First-principles data

PmMg₂Ir intermetallic (space group #63) by r²SCAN -> atomic volume 22 Å^3/atom
TaW₇ intermetallic (space group #229), temperature: 1600 by PET-MAD, by classical dynamics at 300 K -> coefficient of linear thermal expansion (CLTE) at 300 K from MD simulations using a universal machine-learning potential 6.3 ppm/K
Al₄Si₂O₈(OH)F₃ (space group #7) by r²SCAN -> mass per unit volume 3.52 g/cm3, energy above the lowest-energy combination of other phases 4 meV atom⁻¹, atomisation energy per atom 6.05 eV/atom; vs experiment: Al2SiO4F1.5(OH)0.5 (alloy, topaz, Pnma): density = 3.532 g/cm³ (natural, 15.48% F, 2.45% water)
AgCuIn2Te2Se2 (space group C2), interstitial H by the study of a defect in DD-RSH-CAM (with r²SCAN+rVV10's lattice and size correction) -> DD-RSH-CAM donor transition level below the conduction band minimum 0.09 eV, defect acceptor level above the VBM (DD-RSH-CAM) 1.08 eV, DD-RSH-CAM depth of the defect's deepest level from the nearer band edge 0.09 eV